Simulation summary

| crystal | space group | case | theory | remark | result |
|---|---|---|---|---|---|
| *NH2 → *NH + *H on the Co/Si-terminated CoSi2(110) facet | - | - | harmonic transition-state theory on rev-vdW-DF2 | this method missed its lab check on barriers | log10 kf(200 °C) in s⁻¹ 2.5; log10 kf(300 °C) in s⁻¹ 4.4; log10 kf(400 °C) in s⁻¹ 5.7; log10 kb (s⁻¹ per site, unit coverages) at 300 °C 4.1 |
| gaseous ZnMe(NEt2) | - | name: (diethylamido)(methyl)zinc | ωB97X-D3(BJ) | - | Zn–C distance (center to ligand) 1.932 angstrom; Zn–N distance 1.825 angstrom; bond angle ∠(C–Zn–N) 180 degrees |
| monoclinic HfO2 | P21/c | Ni-for-Hf substitution (Ni_{Hf}), charge -2, spin 1, about C1 symmetry, nucleus: Ni with 4 O at 1.97 to 2.20 Å, part of the defect and with the most spin | hybrid DFT (HSE06) | transition-metal guests' couplings missed their lab check; much of the isotropic part may be the PAW potential's error; the orbital term is left out, and may be large | smallest-magnitude principal value of the ⁶¹Ni hyperfine tensor 65.9 MHz; nickel-61 hyperfine interaction tensor eigenvalue of second-largest magnitude 71.2 MHz; largest-magnitude eigenvalue of the nickel-61 hyperfine coupling tensor 80.8 MHz; ⁶¹Ni core-polarisation contact hyperfine term 88.2 MHz |
| β-Si3N4 (0001) slab with 6.0 surface NH2 and 6.0 surface NH per square nanometer | - | etch step (*N)2(*NH)SiF + H2O(g) → (*N)(*NH)SiF(OH) + *NH (H2O breaking the Si-N back bond (to *N)), 1.50 nm² cell | ωB97M-V//r2SCAN+rVV10 | r2SCAN+rVV10 missed its lab check on barriers; a lower path may exist | intrinsic activation energy (relative to the adsorbed reactant) 2.69 eV; saddle-point energy relative to the separated reactants 2.27 eV; Ea,rev 1.90 eV |
| ScAg4 intermetallic | I4/m | r2SCAN structure | LAK | - | G/A (ballistic) across (001) 0.437 ×10¹⁵ S/m²; G/A (ballistic) across (100) 0.432 ×10¹⁵ S/m²; G/A (ballistic) across (110) 0.461 ×10¹⁵ S/m²; G/A (ballistic) across (101) 0.465 ×10¹⁵ S/m²; G/A (ballistic) across (111) 0.481 ×10¹⁵ S/m² |
| clean Mo(110) surface | - | C atom (in C4H9S; bonded to 2 H and 2 C; the higher in binding energy of 2 such) of reacted BuSH (split into C4H9S (on Mo) and H (on Mo)), coverage 0.89 per nm² | r2SCAN on r2SCAN+rVV10 geometries | other products may be lower | Q_Bader of C (ground state) 0.06 e; Q_Bader of C (final state, incl. core-hole charge) -1.05 e; increase in the adsorbate's Bader electron population with the core hole (an overestimate of the charge transfer) 0.47 |
| gas-phase reaction SiMe2(OH)2 → SiMe(OH)2 + Me | - | - | a collision-limit estimate on ωB97M(2)//PBE0-D3(BJ) | not checked against measurements | common logarithm of an upper bound on the high-pressure-limit rate constant in s⁻¹ at 200 °C -25.5; common logarithm of an upper bound on the high-pressure-limit rate constant in s⁻¹ at 300 °C -17.8; common logarithm of an upper bound on the high-pressure-limit rate constant in s⁻¹ at 400 °C -12.4 |
| isolated system of one neutral boron atom and one neutral iron atom | - | lowest electronic state found, head-on collision, by centre-of-mass energy | scalar-relativistic ωB97M-V | not checked against measurements | turning-point distance for a collision energy of 1 eV 1.296 angstrom; turning-point distance for a collision energy of 3 eV 1.210 angstrom; turning-point distance for a collision energy of 10 eV 1.058 angstrom; turning-point distance for a collision energy of 30 eV 0.882 angstrom; turning-point distance for a collision energy of 100 eV 0.677 angstrom; turning-point distance for a collision energy of 300 eV 0.4962 angstrom |
| Si(110) with a full top-site H termination (one H per top Si atom) after adsorbing 1.6 HCl per nm² | - | 1.25 nm² cell | r2SCAN+rVV10 | a rebuilt layer, which a real surface needn't reach | back-bond scission count per cell 3 |
| gas-phase dissociative electron attachment e⁻ + InH2(NHMe) → InH(NHMe)⁻ + H | - | - | CCSD(T)//ωB97X-D3(BJ) | not checked against measurements | thermochemical onset at 0 K 1.46 eV |
| freestanding Hf0.5Zr0.5O2 membrane with (111) faces and 5 cation layers, derived from the monoclinic P21/c polymorph | - | Hf and Zr in alternate planes, with 1 × (O replaced by 2 Cl) on each face per 49 Å² cell | r2SCAN+rVV10 | not checked against measurements | interlayer spacing between cation layers 1 and 2 (numbered from the surface, averaged over both faces) 2.827 angstrom; interlayer spacing between cation layers 2 and 3 (numbered from the surface, averaged over both faces) 2.822 angstrom |
| electron-impact fragmentation of CH2FCH2 gas into the positive ion CH2F⁺ and the negative ion CH2⁻ | - | parent molecule: 2-fluoroethyl radical | r2SCAN-D4//ωB97X-D3(BJ) | not checked against measurements | thermochemical onset at 0 K 12.79 eV |
| anatase TiO2 with 1 Ba for Ti and 2 interstitial H in 16 formula units | - | lowest arrangement found, stress-free, space group C2 | r2SCAN+rVV10 | not checked against measurements | effective coordination number (ECN) of barium 6; maximum displacement of barium atoms from their ideal sites 0.26 angstrom; maximum displacement of oxygen atoms from their ideal sites 0.99 angstrom; avg. bond distance for H 0.971 angstrom; shortest H–ligand distance 0.971 angstrom; effective coordination number (ECN) of hydrogen 1 |
| methylated amorphous SiO2 (a model of SiOCH), with 2.8 Si-CH3 and 1.4 OH per nm² | - | reaction O-H* + EtI → O-C2H5* + HI (EtI = iodoethane), 1.45 nm² cell | HSE06-D3(BJ)//r2SCAN+rVV10 with a CCSD(T) cluster correction | not checked against measurements; one patch of a glass that a learned potential made; the slab may have a lower form | energy change of reaction from isolated reactants to adsorbed products -0.06 eV; overall reaction energy, separated reactants to separated products 0.24 eV; desorption energy E_des of the gas-phase product 0.30 eV |
| SiOCH(CH2N(CH3)2)(CH3) adsorbed on Cu(111) | - | - | rev-vdW-DF2 | - | q_ads (Bader) 0.31 e; Δφ on adsorption at 0.9 nm² per adsorbate -1.12 eV; highest harmonic wavenumber of the adsorbate 3030 cm^-1 |
| a-Al2O3 with OH coverage of 7.2 nm⁻² | - | surface Al atom (bonded to 4 O, and to O of the adsorbate; 1.5 Å below the adsorbate-free surface's top heavy atom) beside reacted HCHO (turned into CH3O2 (with OH from the slab, on Al)), coverage 0.90 per nm² | r2SCAN on r2SCAN+rVV10 geometries | one small patch, and a learned potential made the glass; the surface is metastable, as it has a lower form; other products may be lower | Q_Bader of Al (ground state) 2.50 e; Q_Bader of Al (final state, incl. core-hole charge) 2.95 e |
| Si-Si scission by OH⁻(aq) (Si model cluster: Si(SiH3)2(OH)-SiH3) | - | 1 further explicit water, etchant at 1 mol/L, associative path | DLPNO-CCSD(T)/CBS//B3LYP-D4 plus ωB97M-V/SMD solvation | this method missed its lab check; with so few waters the separated reactants lie too high, so the etchant seems too reactive | G(product complex) − G(separated reactants) at 25 °C -107.0 kJ/mol |
| reaction Sc(Me-amd)Cp2* + H* → Sc(Me-amd)(Cp)* + CpH* on Al/Sc-terminated Al3Sc(111) | - | Me-amd: N,N'-dimethylacetamidinate | optB88-vdW//rev-vdW-DF2 | the same calculation in rev-vdW-DF2 missed its lab check; the path may rise further; only an estimate, as no saddle converged | Ea relative to separately adsorbed reactants 1.43 eV |
| splitting of Ge(SiH3)(OH)2-SiH3 (model cluster for SiGe) at its Ge–Si bond by aqueous HF with two etchant molecules taking part | - | 3 further explicit waters, etchant at 1 mol/L, its parts already together, an alternative to the lowest path found, associative path | ωB97M-V/C-PCM//B3LYP-D4 | this method missed its lab check; ωB97M-V's barriers for Ge and SiGe are far above those from measured etch rates | maximum Gibbs energy rise from the reactants or any minimum to a later transition state at 25 °C 159.5 kJ/mol |
| the gas-phase dissociative ionization e⁻ + Hf(MeCp)Me(OMe) → Hf(MeCp)Me⁺ + OCH3 + 2 e⁻ | - | - | B2GP-PLYP-D3(BJ)//ωB97X-D3(BJ) | not checked against measurements | thermochemical onset at 0 K 11.22 eV |
| acid hydrolysis of the Si–C bond in Si(OH)3-CH2SiH3 (a cluster model of SiC or SiCO) by H3O⁺ in aqueous solution | - | 2 further explicit waters, etchant at 1 mol/L, dissociative path | r2SCAN-D4/SMD//B3LYP-D4 | this method missed its lab check; no saddle was found, so a constrained structure stands in for it; probably too high, as the hydronium must stay beside the bond | Gibbs energy of the second transition state relative to the separated reactants (Si-C breaks, 25 °C) 125.7 kJ/mol |
| α-AlF3(11-20) | - | ligand transfer F* + TiCl4 → Cl* + TiFCl3, which hands Cl to a top Al atom (originally bonded to 5 F), 1.39 nm² cell | HSE06-D3(BJ)//r2SCAN+rVV10 | r2SCAN+rVV10 missed its lab check on barriers; a higher saddle may lie on the way; a ligand has nearly transferred in the adsorbed state; a lower path may exist | intrinsic activation energy (relative to the adsorbed reactant) 0.48 eV |
| AlN(0001) with every outermost Al atom capped, 75% by NH2 and 25% by NH3 | - | reaction N-H* + Ru(cymene)(chd) → N-Ru(cymene)(chd·H)* (Ru(cymene)(chd) = (1,3-cyclohexadiene)(p-cymene)ruthenium), 1.00 nm² cell, gas at 10 Pa | transition-state theory on r2SCAN+rVV10 | this method missed its lab check on sticking probabilities; a higher saddle may lie on the way; a lower path may exist; crowded by its periodic images; includes a surface proton's move; the polar slab has an unscreened field | log10(k_rev/s⁻¹) at 250 °C 5.7 |
| rutile cell of 16 TiO2 formula units with 2 Ti replaced with Al and 1 O atom removed | - | lowest arrangement found, (001) film clamped to the lattice of RuO2, space group Cm, the ideal rutile cell's axes a ≤ b | DFT (PBEsol) | not checked against measurements; the rutile cell can't hold a distortion that may lower it; functionals disagree on whether it's polar; the cell is polar, so this may be a frozen ferroelectric's response; undoped rutile TiO2 comes out much too soft; includes local shifts around the defects | polarization P from ionic displacements and formal charges 7.3 μC cm⁻² |
| missing oxygen atom in amorphous Ga-Zn oxide with an Ga-to-Zn atomic ratio of 1:1 | - | 162-atom sample no. 1 | DFT (r2SCAN) | a learned potential made the glass; not checked against measurements | ⟨E⟩ over all locally relaxed O sites minus E of the most stable configuration found, charge state +2 1.98 eV; spread (standard deviation) of the site energies over all O sites in charge state +2, each locally relaxed 0.75 eV |
| In3AlAs4 | P-43m | interstitial Na, an ordered alloy | DD-RSH-CAM + a hydrogenic model with r2SCAN's band mass | a lower state may be missing; spin-orbit coupling matters here, and is left out; this method missed its lab check | ε(0/+) − Ev 1.15 eV; donor ionization energy (0/+) 0.00 eV |
| bare W(110) surface | - | ordered monolayer of the thiol C12H10S (R-SH → RS* + ½ H2, R = biphenyl-4-yl), 4.72 molecules per nm², 2 per cell | optB88-vdW on rev-vdW-DF2 geometries | not checked against measurements | grafting energy per molecule from the vapour onto the ungrafted surface (favourable when negative) -3.28 eV |
| PH3 adsorbed on Rh(211) | - | - | optB88-vdW//rev-vdW-DF2 | the same calculation in rev-vdW-DF2 missed its lab check on binding energies | adsorption Gibbs free energy ΔG_ads(T, p) at T = 200 °C and p = 10 Pa, harmonic approximation -0.57 eV; adsorption Gibbs free energy ΔG_ads(T, p) at T = 300 °C and p = 10 Pa, harmonic approximation -0.35 eV; adsorption Gibbs free energy ΔG_ads(T, p) at T = 400 °C and p = 10 Pa, harmonic approximation -0.13 eV |
| monoclinic ZrO2 | - | C-vacancy pair (C_{O}–V_{O}), charge -1, spin 1/2, on the O site with 4 Zr at a mean 2.21 Å and the O site with 3 Zr at a mean 2.09 Å, about C1 symmetry, nucleus: Zr with 7 O at 2.06 to 2.28 Å, 3.39 Å from the atom with the most spin | DD-PBE0 on HSE06 geometries | hardly checked against measurements for such a metal; the orbital term is left out, and may be large; the isotropic part lacks core polarization | ⁹¹Zr anisotropic hyperfine coupling constant b (A∥ = a + 2b) -0.46 MHz |
| gaseous Fe(CO)3(NCMe)⁺ | - | quartet, cation of: (acetonitrile)tricarbonyliron | r2SCAN-D4//ωB97X-D3(BJ) | a ground state's spin is unsure | electronic energy difference E(doublet) − E(quartet) -0.28 eV |
| the reaction SiCl2F2* → SiCl2F* + F* on Si-terminated MnP-type RhSi(011) (axes b < a < c) | - | - | RPBE//rev-vdW-DF2 | further bonds break past the saddle | ETS − E(gas-phase reactant) 1.23 eV |
| CH2CC* + O* -> CHCC* + OH* on Co (0001) | - | - | harmonic transition-state theory on RPBE//rev-vdW-DF2 | - | base-10 logarithm of the per-site forward rate constant in s⁻¹ at 200 °C and unit coverages -0.2; base-10 logarithm of the per-site forward rate constant in s⁻¹ at 300 °C and unit coverages 2.1; base-10 logarithm of the per-site forward rate constant in s⁻¹ at 400 °C and unit coverages 3.7; log10 kb (s⁻¹ per site, unit coverages) at 300 °C 6.7 |